Computed values

Crystal & Symmetry & Theory & Remark & Formation energy [eV per atom] \\
\hline
Cd$_{2}$Pb$_{3}$S$_{3}$Se$_{2}$ & Imm2, No. 44 & SCAN & doubtful: it includes the strain energy of another functional's geometry & -0.5 \\
Pb$_{9}$Sb$_{8}$S$_{21}$ & C2/c, No. 15 & GGA-PBEsol & - & -0.5 \\
HfTaNb & P3m1, No. 156 & DFT-LDA & doubtful: it includes the strain energy of another functional's geometry & 0.1 \\
HgMg$_{2}$S$_{2}$Te & P3m1, No. 156 & PET-OMAD-S (machine-learned potential) & - & -0.9 \\